We ran HSE06 (relaxed in HSE06) on a-In-Zn-O (In:Zn = 1:2) containing an F_i defect (fluoride bridging three Zn atoms when the charge is -1, Zn–F bonds 2.02 Å, 2.13 Å and 2.48 Å long, EF at the conduction band bottom, F chemical potential taken from ½F2) (remark: a learned potential made the glass; not checked against measurements; one site in one model) and found that its energy of formation for charge state -1 is -3.00 eV.

We ran optB88-vdW//r2SCAN+rVV10 on B2H6 adsorbed on amorphous Si2N2O surface terminated with 1.7 NH2, 3.4 OH and 3.4 NH groups per nm² (cell footprint 1.18 nm²) (remark: not checked against measurements; one patch of a glass that a learned potential made; the slab has a lower form) and found that its adsorption energy of the intact molecule, negative when bound is -0.45 eV.

When Mo4 cluster adsorbed on clean alpha-Al2O3(0001) (putative global minimum, unreacted with the surface) is calculated with PBEsol (remark: the same calculation in r2SCAN+rVV10 missed its lab check; the flat form isn't level), the Eb = [n E_adatom/slab − E_cluster/slab − (n − 1) E_slab]/n is 2.81 eV, the energy cost of splitting off one atom as an isolated adatom is 3.48 eV, the per-atom energy with the bulk metal as zero is 2.72 eV, the average binding energy per atom of the supported cluster, free-atom reference (positive = bound) is 4.40 eV and the fragmentation energy into adsorbed clusters of 2 and 2 atoms is 3.50 eV.

We ran CCSD(T)//ωB97X-D3(BJ) on neutral loss of NCO on electron ionization of gaseous SiCl(NCO) (products: SiCl⁺ + NCO + 2 e⁻) (remark: not checked against measurements) and found that its thermochemical threshold at 0 K is 12.02 eV.

When CH3C(C)C(ads) on Ru(10-15) is calculated with r2SCAN+rVV10//rev-vdW-DF2 (remark: the same calculation in rev-vdW-DF2 missed its lab check), the ΔE_form (ref. CH4(g) and H2(g)) is 3.74 eV.

When HfCl4 adsorbed on a full inhibitor layer of (dimethylamino)trimethylsilane (bound by SiMe3(NMe2) + H* → SiC3H9* + C2H7N; 3.0 per nm²) on hydroxylated monoclinic ZrO2(-111), with 4.5 bridging OH per nm² (1.33 nm² cell) is calculated with ωB97M-V//r2SCAN+rVV10 (remark: not checked against measurements), the adsorption energy of the intact molecule, negative when bound is -0.40 eV.

We ran r2SCAN+rVV10 on t-phase HfO2 (space group P42/nmc) with 6.25 cation% Ce (lattice-matched to the polar phase's (001) plane under 0% biaxial strain, own minimum-energy orientation, cation disorder from a single Hf30Ce2O64 SQS) and found that its mean Born charge of cerium is 5.35 e, its mean Born charge of hafnium is 5.29 e and its mean Born charge of oxygen is -2.65 e.

When the gas-phase reaction SbH2(NCO) → SbH + HNCO is calculated with ωB97M-V//PBE0-D3(BJ) (remark: not checked against measurements; the products need a change of spin), the ΔH‡_298K for a single step is 203.6 kJ/mol, the activation Gibbs energy ΔG‡ at 298 K and 1 bar for a single step is 203 kJ/mol, the activation Gibbs energy ΔG‡ at 500 K and 1 bar for a single step is 202 kJ/mol and the activation Gibbs energy ΔG‡ at 700 K and 1 bar for a single step is 202 kJ/mol.